Calculated properties

Task: estimate the r²SCAN, with a whole hole result for tetrafluorodiborane (space group P21/c).
Answer: σ_abs at the first B K-edge XAS peak (FCH) 11.687 Mb, position of the first B K-edge XANES peak (full core hole) 191.8 eV, B K-edge E0 (first inflection, FCH) 191.4 eV and energy of the strongest B K-edge peak (full core hole) 191.8 eV